DFT-r2SCAN predicts that Cd at the Al position (Cd_Al) (site 6 of 6) in monoclinic aluminum oxide (Pm) (1 in 12) has a lattice constant a of 7.424 Å, a lattice constant b of 3.126 Å, a lattice constant c of 7.521 Å, a mean distance from the doped site to its 6 nearest neighbours of 2.179 Å and a change in volume per atom of 4.960 %.
DFT-PBEsol gives Rh4Cu5 (I4/mmm) a theoretical band gap of 0.0 eV.
r²SCAN+D3(BJ) gives monoclinic ZrSSe (Cm) a volume of 24 Å³/atom.
DFT (LDA) gives HfPt2S6 (R-3) a mean electron mass of 1.01 m_e.
DFT-r2SCAN predicts that tetragonal YIrSi3(100) surface (I4mm) (8.3 Å film) has a mean distance to the nearest neighbour of 2.469 Å, a distance between the film's outermost nuclei of 6.426 Å and a shortest distance between two atoms of 2.277 Å.
optB88-vdW predicts that In substituting for Sn in Ni2SnAs (Pmmn) (1 in 8) (remark: doubtful: it includes the strain energy of another functional's geometry) has a substitution energy of -0.2 eV.
DFT-HSE06 predicts that BeCd4Se5 (I-4) has a theoretical band gap of 1.9 eV.
rev-vdW-DF2 predicts that tetragonal Ta4NbIr5(110) surface (P4/mmm) (8.1 Å film) (remark: doubtful) has a density of states within about 0.2 eV of the Fermi level of 0.924 states/eV per atom.
DFT-HSE06 gives orthorhombic Ti4Al(100) surface (Imma) (4.4 Å film) (remark: doubtful: it includes the strain energy of another functional's geometry) a surface energy of 2.1 J/m2.
DFT (LDA) gives the neutral In vacancy (V_In) (11-fold site) in tetragonal CaMnIn5 (P4/mmm) (28-atom cell, from the pure elements) (remark: doubtful: it includes the strain energy of another functional's geometry) a defect formation energy of 1.8 eV.
r²SCAN+D4+SOC gives a 2D sheet of rhombohedral LuH2Br (R-3m) (2 layers) an ionization energy of 4.9 eV.
rVV10 gives hexagonal ScAuAl (P-62c) a density of states within about 0.4 eV of the Fermi level of 0.471 states/eV per atom.